{"formula": "monoclinic LaIrSi", "sg": "P2_1/c", "xc": "r²SCAN", "silicon 3p occupation number per atom": 2.8, "occupied Si 3p band center relative to the Fermi level [eV]": -3.22}
{"formula": "YAgAu2Zn2", "sg": "P-3m1", "xc": "r²SCAN", "yttrium 4d occupation number per atom": 2.3, "occupied Y 4d band center relative to the Fermi level [eV]": -2.68, "silver 4d occupation number per atom": 9.8, "occupied Ag 4d band center relative to the Fermi level [eV]": -5.05, "gold 5d occupation number per atom": 9.7, "occupied Au 5d band center relative to the Fermi level [eV]": -5.03}
{"formula": "monoclinic Y2NiSi", "sg": "P2_1/m", "xc": "r²SCAN", "yttrium 4d occupation number per atom": 2.0, "occupied Y 4d band center relative to the Fermi level [eV]": -1.99, "nickel 3d occupation number per atom": 8.9, "occupied Ni 3d band center relative to the Fermi level [eV]": -1.89, "silicon 3p occupation number per atom": 3.3, "occupied Si 3p band center relative to the Fermi level [eV]": -2.43}
{"formula": "orthorhombic La2Zn5Pb", "sg": "Cmcm", "xc": "r²SCAN", "lead 6s occupation number per atom": 1.5, "occupied Pb 6s band center relative to the Fermi level [eV]": -8.85, "lead 6p occupation number per atom": 3.4, "occupied Pb 6p band center relative to the Fermi level [eV]": -1.98}
{"formula": "orthorhombic Mg6NiPt5", "sg": "Cmmm", "xc": "r²SCAN", "nickel 3d occupation number per atom": 9.1, "occupied Ni 3d band center relative to the Fermi level [eV]": -1.36, "platinum 5d occupation number per atom": 9.4, "occupied Pt 5d band center relative to the Fermi level [eV]": -3.34}
{"formula": "rhombohedral Ag3TeS3Br", "sg": "R3m", "xc": "r2SCAN+rVV10", "silver 4d occupation number per atom": 9.8, "occupied Ag 4d band center relative to the valence band maximum [eV]": -3.15, "tellurium 5s occupation number per atom": 1.8, "occupied Te 5s band center relative to the valence band maximum [eV]": -12.20, "tellurium 5p occupation number per atom": 3.2, "sulfur 3p occupation number per atom": 4.7}
{"formula": "triclinic C11H6ClO3P", "sg": "P-1", "xc": "r2SCAN+rVV10", "oxygen 2p occupation number per atom": 4.5, "occupied O 2p band center relative to the valence band maximum [eV]": -4.79, "chlorine 3p occupation number per atom": 5.3, "occupied Cl 3p band center relative to the valence band maximum [eV]": -3.01}
{"formula": "monoclinic Sc4Ti2Sn3C3", "sg": "C2/c", "xc": "r²SCAN", "scandium 3d occupation number per atom": 1.8, "titanium 3d occupation number per atom": 2.8, "occupied Ti 3d band center relative to the Fermi level [eV]": -2.26, "tin 5s occupation number per atom": 1.5, "occupied Sn 5s band center relative to the Fermi level [eV]": -7.26, "tin 5p occupation number per atom": 2.9}
{"formula": "orthorhombic ScZr2N2", "sg": "Immm", "xc": "r²SCAN", "scandium 3d occupation number per atom": 1.7, "occupied Sc 3d band center relative to the Fermi level [eV]": -2.21, "zirconium 4d occupation number per atom": 2.6, "occupied Zr 4d band center relative to the Fermi level [eV]": -2.81, "nitrogen 2p occupation number per atom": 4.1, "occupied N 2p band center relative to the Fermi level [eV]": -4.74}
{"formula": "tetragonal Co4Ni4Rh", "sg": "I4/mmm", "xc": "r²SCAN", "cobalt 3d occupation number per atom": 7.7, "occupied Co 3d band center relative to the Fermi level [eV]": -2.86, "nickel 3d occupation number per atom": 8.8, "occupied Ni 3d band center relative to the Fermi level [eV]": -2.27, "rhodium 4d occupation number per atom": 8.4, "occupied Rh 4d band center relative to the Fermi level [eV]": -3.28}
{"formula": "orthorhombic K2CdPb", "sg": "Cmcm", "xc": "r²SCAN", "potassium 3p occupation number per atom": 6.0, "occupied K 3p band center relative to the valence band maximum [eV]": -15.43, "cadmium 4d occupation number per atom": 10, "occupied Cd 4d band center relative to the valence band maximum [eV]": -9.02, "lead 6s occupation number per atom": 1.8, "occupied Pb 6s band center relative to the valence band maximum [eV]": -8.10}
{"formula": "orthorhombic Y2Ni3Ga5", "sg": "Ibam", "xc": "r²SCAN", "gallium 4p occupation number per atom": 2.3, "occupied Ga 4p band center relative to the Fermi level [eV]": -3.21}
{"formula": "monoclinic Ba2Pd3As2", "sg": "P2_1/c", "xc": "r2SCAN+rVV10", "barium 5p occupation number per atom": 6.0, "occupied Ba 5p band center relative to the Fermi level [eV]": -13.94, "palladium 4d occupation number per atom": 9.4, "occupied Pd 4d band center relative to the Fermi level [eV]": -3.11, "arsenic 4s occupation number per atom": 1.7, "occupied As 4s band center relative to the Fermi level [eV]": -11.38}
{"formula": "orthorhombic MgAlCrS4", "sg": "Imma", "xc": "r²SCAN", "aluminum 3p occupation number per atom": 1.7, "chromium 3d occupation number per atom": 4.6, "occupied Cr 3d band center relative to the valence band maximum [eV]": -1.60, "sulfur 3p occupation number per atom": 4.9, "occupied S 3p band center relative to the valence band maximum [eV]": -2.32}
{"formula": "NaTlNpCl6", "sg": "P-31c", "xc": "r2SCAN+U", "chlorine 3p occupation number per atom": 5.4, "occupied Cl 3p band center relative to the valence band maximum [eV]": -1.68}
{"formula": "KNp4O12", "sg": "C2/m", "xc": "r2SCAN+U", "potassium 3p occupation number per atom": 6.0, "occupied K 3p band center relative to the valence band maximum [eV]": -11.90, "neptunium 6d occupation number per atom": 1.5, "occupied Np 6d band center relative to the valence band maximum [eV]": -3.61, "neptunium 5f occupation number per atom": 3.6, "occupied Np 5f band center relative to the valence band maximum [eV]": -1.76}